Computed values

LDA gives the point defect Y_Zr in HZO (HfZrO₄) (I4̄m2) (20% Y) a total magnetic moment per cell of 0.999 μB and a largest on-site spin moment of 0.107 μB.

revPBE+D3 gives the point defect Va_Sb⁰ (3-fold site) in Bi₂Sb₂S₃Te₃ (Cm) (30-atom cell) (remark: doubtful: the moment doesn't fit the electron count, so bands are partly filled on this k-mesh) a total magnetic moment per cell of 0.575 μB and a largest on-site spin moment of 0.147 μB.

r2SCAN predicts that the point defect Au_Cd in cesium cadmium fluoride (CsCdF₃) (R3̄m) (under +3% of biaxial strain in the (111) plane (on the ordered crystal's own axes), 25% Au) has a total magnetic moment per cell of 1 μB and a largest on-site spin moment of 0.641 μB.

PBE+U predicts that the point defect Fe_Ti in SrCaTi₂O₆ (Cmcm) (25% Fe) has a total magnetic moment per cell of 4 μB and a largest on-site spin moment of 3.590 μB.

PBE predicts that the point defect N_O in cadmium oxide (CdO) (Fm3̄m) (1 in 16) (remark: doubtful: the moment doesn't fit the electron count, so bands are partly filled on this k-mesh) has a total magnetic moment per cell of 0.859 μB and a largest on-site spin moment of 0.259 μB.

PBE predicts that O substituting for Cl in Ba2PCl (R-3m) (14.3% O) has a total magnetic moment per cell of 0.997 μB and a largest on-site spin moment of 0.067 μB.

rVV10 predicts that the point defect S_Sb⁰ in MnSbS₃ (R3̄) (30-atom cell) has a total magnetic moment per cell of 1 μB and a largest on-site spin moment of 2.549 μB.

LDA gives a neutral Sn vacancy (next to 6 I) in Sn2BrI3 (P3m1) (24-atom cell) (remark: doubtful) a total magnetic moment per cell of 0.479 μB and a largest on-site spin moment of 0.050 μB.

LDA gives the point defect Va_Si⁰ (site 1 of 2) in GeSi₃O₈ (Cmmm) (24-atom cell) (remark: doubtful: the moment doesn't fit the electron count, so bands are partly filled on this k-mesh) a total magnetic moment per cell of 3.047 μB and a largest on-site spin moment of 0.309 μB.

rSCAN gives the point defect Va_N⁰ in spinel tin nitride (Fd3̄m) (28-atom cell) (remark: doubtful) a total magnetic moment per cell of 0.333 μB and a largest on-site spin moment of 0.043 μB.

PBE+D3(BJ) gives the point defect Va_Mo⁰ (next to 6 S) in MoSTe (P3̄m1) (36-atom cell) (remark: doubtful) a total magnetic moment per cell of 0.445 μB and a largest on-site spin moment of 0.037 μB.

PBE gives the point defect Zn_Sc (site 2 of 2) in CdSc₂S₄ (I4̄) (1 in 10) a total magnetic moment per cell of 0.998 μB and a largest on-site spin moment of 0.092 μB.